Calculated properties

Formula	Symmetry	System	Theory	Remark	Result
Co₃NiTa₂	R3̄m	-	HSE06 hybrid DFT	-	V/N 12.4 Å³/atom
TiRh4Al3	P4/mmm	-	HSE06 hybrid DFT	-	lowest optical phonon frequency at Γ (imaginary shown as negative) 132.4 1/cm
AgCuPbSe₄Zn	I4̄	-	LAK	doubtful: it includes the strain energy of another functional's geometry	formation energy -0.41 eV atom⁻¹
VInSbF6	P3	+2% biaxial strain in the (0001) plane, other dimensions held	r2SCAN+rVV10	-	maximum local spin moment 2.361 μ_B; energy relative to the unstrained structure 4.350 meV/atom; mean in-plane stress (negative in compression) 2.062 GPa
CdK₂MgP₂	P4̄m2	-	WC	-	electron effective mass m* 0.15 m_0
MnP-type IrSi	Pnma	-	MS-B86bl	-	electronic DOS in a window of about ±0.4 eV centered on the Fermi energy 0.396 states/eV per atom
MgCdRh2N2	P4/mmm	-	HSE12s	-	elastic constant C33 698.2 GPa; elastic constant C44 41.37 GPa; Poisson's ratio (Hill) 0.328; isotropic aggregate V_P 5.484 km s⁻¹; aggregate shear-wave velocity V_S 2.778 km s⁻¹; Θ_D (elastic) 389.8 K
Ba2BiSbO6	C2/m	-	GGA-PBEsol	-	static relative permittivity 30.1
Hg₂S₃Te₂Zn₃	R3m	-	Stillinger-Weber (force field)	-	lowest optical phonon frequency at Γ (imaginary shown as negative) 31.53 1/cm
YBO₃ (yttrium borate)	P2₁/m	at the lattice parameters of LaBO₃	GGA-PBEsol	-	avg. NN distance r_NN 1.568 Å; mean bond length between the Y site and its 12 nearest neighbours 2.702 Å
MgMoRh2	P4/mmm	-	DFT-LDA	doubtful	mean Fermi velocity ⟨v_F⟩ 5.009 10⁵ m/s
HgSSn	Pmn2₁	-	PET-OMAD-S (machine-learned potential)	-	lowest optical phonon frequency at Γ (imaginary shown as negative) 24.76 1/cm